First-principles data

According to r2SCAN meta-GGA, B20 CoGe [P213] has a net transport spin polarization along the majority-spin direction of 0.0 %, a lowest Drude plasma frequency in any crystal direction of 0.95 eV, a maximum directional plasma frequency ωp,max of 0.95 eV, a resistivity scaling figure of merit ρ0 × λ of 85.5 10⁻¹⁶ Ω m², a (ρλ)_min (best transport axis) of 85.5 10⁻¹⁶ Ω m² and a ρλ figure of merit along the least favorable axis of 85.5 10⁻¹⁶ Ω m².
According to HSE06 hybrid DFT, Sm2O2Se [P-3m1] (remark: 4f levels left out) has a calculated E_gap of 3.12 eV.
At the r2SCAN meta-GGA level, Ti3B4 [Immm] shows a 300 K resistivity of 8-nm-wide square nanowires calculated with the r²SCAN functional of 15.8 micro-ohm cm.
At the r2SCAN meta-GGA level, VRuOsGa [F-43m] shows a magnetization M of 0.00 Bohr magnetons per atom.
According to r2SCAN meta-GGA, KOsInH6 [F-43m] has a density ρ of 6.35 g/cm^3 and a decomposition energy ΔEd (compound minus competing phases) of 136 meV/atom.
At the r2SCAN meta-GGA level, niobium monosulfide [R-3m] shows a formation energy of -0.96 eV per atom.
According to r2SCAN meta-GGA, Pd3Ge [Pbam] has an atomic volume of 15.5 Å^3/atom.
According to DFT (PBEsol), BaPt4Sb12 [Im-3] has an average linear CTE at room temperature from full quasi-harmonic PBEsol calculations of 8.6 10⁻⁶/K and a proportion of the expansion from γ > 0 modes offset by γ < 0 modes at room temperature in PBEsol of 7 %.
At the a learned potential, harmonic, on a structure that the potential relaxed and DFT didn't level, CsIrCl6 [R-3] (element: Cs) shows a wavenumber of the lowest-lying q = 0 optical phonon computed with an ML potential (negative for an unstable mode) of 55 1/cm, a maximum phonon frequency at Γ from a machine-learned interatomic potential (no NAC) of 369 1/cm, a lowest phonon frequency at cell-doubling wavevectors from a machine-learning potential (negative if imaginary) of 26 1/cm, a most negative phonon frequency (MLIP, 0 if no imaginary modes) of 0 1/cm, a maximum phonon frequency (machine-learning potential) of 369 1/cm and a ⟨ωph⟩ (ML potential) of 165 1/cm.
At the r²SCAN+rVV10 level, CuAu-type InGaP2 shows a magnetization M of 0.00 Bohr magnetons per atom.
At the PBEsol, quasi-harmonic to first order level, D023 hafnium trialuminide shows a PBEsol coefficient of linear thermal expansion (CLTE) at room temperature, averaged over the three axes of 10.7 10⁻⁶/K, a linear thermal expansivity α averaged from 300 K to 1000 K using the PBEsol functional of 11.6 10⁻⁶/K and a thermodynamic Gruneisen parameter γth from PBEsol at room temperature of 1.57.
According to r²SCAN+D4, RhTe3 [Pmma] has an atomic volume of 27.4 Å^3/atom.